When Fe2CuCo2Pt4 (space group C2/m) is calculated with EAM (force field), the polycrystalline shear wave velocity is 1.810 km/s and the Debye temperature Θ_D from the average sound velocity is 261.9 K. We ran r²SCAN on Ta₂IrRu₅Si₄ (space group I4/mmm) and found that its polycrystalline shear wave velocity is 2.994 km/s and its Debye temperature Θ_D from the average sound velocity is 419.4 K. When Fe5CoPdPt3 (space group Pmm2) is calculated with PET-OMat-S (machine-learned potential), the polycrystalline shear wave velocity is 2.170 km/s and the Debye temperature Θ_D from the average sound velocity is 304.1 K. We ran GGA-PBEsol on Ba₄Mg₄SiGe₃ (space group Pm) and found that its polycrystalline shear wave velocity is 2.321 km/s and its Debye temperature Θ_D from the average sound velocity is 254.1 K. When Y₂PdPtGa₄Al₈ (space group I4/mmm) is calculated with MACE-MPA-0 (machine-learned potential), the polycrystalline shear wave velocity is 2.794 km/s and the Debye temperature Θ_D from the average sound velocity is 351.4 K. When Hf₁₀MoWCu₄ (space group Cmmm) is calculated with MACE-MPA-0 (machine-learned potential) (remark: doubtful: it relaxed to a cell whose proportions differ from the given one's by over 8%), the polycrystalline shear wave velocity is 1.388 km/s and the Debye temperature Θ_D from the average sound velocity is 175.7 K. We ran SevenNet-0 (machine-learned potential) on Co₂RhPd₁₂ (space group C2/m) and found that its polycrystalline shear wave velocity is 2.106 km/s and its Debye temperature Θ_D from the average sound velocity is 287.1 K. We ran GGA-PBEsol on Cs₄ZnCd₃As₄ (space group I4̄2m) and found that its polycrystalline shear wave velocity is 1.570 km/s and its Debye temperature Θ_D from the average sound velocity is 166.7 K.